Simulation summary

[r²SCAN on a learned potential's paths] orthorhombic lanthanum lutetium oxide, oxygen vacancy diffusion, ion charge: -2, path: the easiest that leads in all three directions: migration energy for three-dimensional diffusion = 0.57 eV
[r2SCAN] Al0.633B0.367N (P63mc), random substitutional alloy: mixing enthalpy ΔH_mix = 240.8 meV/atom, symmetric Margules parameter W = 2.074 eV per shared site, density = 3.36 g cm⁻³, relative volume deviation from Vegard's law = 1.3 %